Calculated properties

crystal	symmetry	theory	result
Sr₄Sn₅Ge₂	P2/m	r2SCAN meta-GGA	unscreened intraband plasma energy 3.24 eV; smallest principal Drude plasma energy ħω_p 3.02 eV; lowest plasmon energy 11.90 eV; plasmonic FOM (−Re ε/Im ε) at 633 nm 0.15; absorptance averaged over the solar spectrum in the opaque limit 46 %; visible light transmission (VLT) through a 10 nm film 30 %
PrErCu₂O₂S₂	P4mm	r2SCAN shifted to the HSE06 gap	RI at 589 nm (polarization ⊥ c) 2.69; RI at 589 nm (along c) 2.54
Sr2RhPaO6	Fm-3m	r2SCAN shifted to the HSE06 gap	static index of refraction (electronic only) 2.14; high-frequency dielectric constant 4.60; index of refraction n for 589 nm light 2.20; Abbe number 27; direct absorption edge (α = 1 μm⁻¹) 4.25 eV; computed E_onset − E_g 0.32 eV
NaGd(SO₄)₂·H₂O	P3₂21	HSE06 hybrid DFT	computed E_g^dir 7.77 eV